Simulation summary

CO* → C* + O* over Ni–Si-terminated NiSi(111) bearing 8.6 CO per nm², supercell area of 1.16 nm² by rev-vdW-DF2 (remark: the barrier may be far too high, as the path may not begin at the reactant's lowest pose; the surface itself rearranges; the layer rearranges into a higher form than its reference, and a lower one may exist) => C–O distance in the transition state, breaking bond 2.18 angstrom, TS imaginary mode frequency with a frozen slab (absolute value) 264 1/cm, q$_{ads}$(TS), net Bader charge -2.80 e, ΔZPE‡ (forward) -0.06 eV
the reaction CH3OH* → CH3* + OH* on Ir(111) precovered with 2.5 Me-amd per nm², 1.61 nm² cell, Me-amd: N,N'-dimethylacetamidinate by rev-vdW-DF2 (remark: a lower path, on which other bonds change too, may exist) => C–O distance in the transition state, breaking bond 2.21 angstrom, TS imaginary mode frequency with a frozen slab (absolute value) 467 1/cm, q$_{ads}$(TS), net Bader charge -0.30 e, ΔZPE‡ (forward) -0.12 eV
decomposition of adsorbed COOH to adsorbed CO and adsorbed OH on the Rh(100) surface by rev-vdW-DF2 (remark: the saddle is mainly another motion than the bond's breaking) => C–O distance in the transition state, breaking bond 1.47 angstrom, TS imaginary mode frequency with a frozen slab (absolute value) 48 1/cm, q$_{ads}$(TS), net Bader charge -0.36 e, ΔZPE‡ (forward) -0.03 eV